Within r2SCAN+rVV10, CrSn3Se6 (space group R3) is found to have a mean Bader charge (Cr) of 1.24 e, a mean Bader charge (Sn) of 1.13 e and a mean Bader charge (Se) of -0.77 e.

Pt3Ge (space group C2/m) was studied in r2SCAN meta-GGA, where its mean Bader charge (Pt) equals -0.31 e and its mean Bader charge (Ge) equals 0.92 e.

Within r2SCAN meta-GGA, Sr2Au3GaAl4 (space group P-4m2) is found to have a mean Bader charge (Sr) of 1.39 e, a mean Bader charge (Au) of -2.51 e, a mean Bader charge (Ga) of -0.94 e and a mean Bader charge (Al) of 1.42 e.

NaSrFe4As4 (space group Cmmm) was studied in r2SCAN meta-GGA, where its mean Bader charge (Na) equals 0.86 e, its mean Bader charge (Sr) equals 1.47 e, its mean Bader charge (Fe) equals 0.51 e and its mean Bader charge (As) equals -1.10 e.

Within r2SCAN meta-GGA, RhPt2Ag (space group P4/mmm) is found to have a mean Bader charge (Rh) of 0.27 e, a mean Bader charge (Pt) of -0.25 e and a mean Bader charge (Ag) of 0.22 e.

Within r2SCAN meta-GGA, LaNiCuSn2 (space group P4/nmm) is found to have a mean Bader charge (La) of 1.52 e, a mean Bader charge (Ni) of -0.67 e, a mean Bader charge (Cu) of -0.36 e and a mean Bader charge (Sn) of -0.24 e.

Within r2SCAN meta-GGA, Mn2Pt9Ga (space group P4/mmm) is found to have a mean Bader charge (Mn) of 1.13 e, a mean Bader charge (Pt) of -0.36 e and a mean Bader charge (Ga) of 1.00 e.

Ba2Au2BiAs (space group P-6m2) was studied in r2SCAN+rVV10, where its mean Bader charge (Ba) equals 1.36 e, its mean Bader charge (Au) equals -0.73 e, its mean Bader charge (Bi) equals -0.46 e and its mean Bader charge (As) equals -0.81 e.

Within r2SCAN meta-GGA, Hf2ZrCu6 (space group P6/mmm) is found to have a mean Bader charge (Hf) of 1.38 e, a mean Bader charge (Zr) of 1.34 e and a mean Bader charge (Cu) of -0.68 e.

Within r2SCAN meta-GGA, Mg3PtCu2 (space group P-3m1) is found to have a mean Bader charge (Mg) of 1.58 e, a mean Bader charge (Pt) of -2.49 e and a mean Bader charge (Cu) of -1.13 e.

Ba2CeReO6 (space group C2/m) was studied in r2SCAN+U, where its mean Bader charge (Ba) equals 1.58 e, its mean Bader charge (Ce) equals 2.25 e, its mean Bader charge (Re) equals 2.34 e and its mean Bader charge (O) equals -1.29 e.

Within r2SCAN meta-GGA, ZnGa2Al (space group P4/mmm) is found to have a mean Bader charge (Zn) of -0.06 e, a mean Bader charge (Ga) of -0.34 e and a mean Bader charge (Al) of 0.74 e.

La2Ir4InAs3 (space group P-4m2) was studied in r2SCAN meta-GGA, where its mean Bader charge (La) equals 1.61 e, its mean Bader charge (Ir) equals -0.84 e, its mean Bader charge (In) equals 0.62 e and its mean Bader charge (As) equals -0.16 e.

Within r2SCAN meta-GGA, TaRu3 (space group Pnma) is found to have a mean Bader charge (Ta) of 1.26 e and a mean Bader charge (Ru) of -0.42 e.

CsAgTiTe3 (space group P21/m) was studied in r2SCAN+rVV10, where its mean Bader charge (Cs) equals 0.76 e, its mean Bader charge (Ag) equals 0.06 e, its mean Bader charge (Ti) equals 1.54 e and its mean Bader charge (Te) equals -0.79 e.

Within r2SCAN meta-GGA, Tm5Pd2In4 (space group Pbam) is found to have a mean Bader charge (Tm) of 1.45 e, a mean Bader charge (Pd) of -1.60 e and a mean Bader charge (In) of -1.01 e.